Q: What does r²SCAN give for tetragonal (P42/nmc) ZrO2 with Ga on 6.25% of the cation sites and compensating vacancies on 1.56% of the O sites (clamped to the polar phase's (001) plane at +1% biaxial strain, in its own lowest orientation, one quasi-random Zr30Ga2O63 cell) (remark: the same calculation in r2SCAN+rVV10 missed its lab check; the tetragonal cell has distorted in this method)?
A: The ΔE relative to the polar Pca2_1 film is -21.5 meV per formula unit.

Task: estimate the LDA result for cerium-doped HfO2, monoclinic P21/c polymorph, 12.5% cation-site doping (in-plane lattice fixed to the polar phase's (001) plane at 0% biaxial strain, most stable orientation of this phase, one Hf28Ce4O64 special quasirandom structure) (remark: not checked against measurements).
Answer: ΔE relative to the polar Pca2_1 film -11.4 meV per formula unit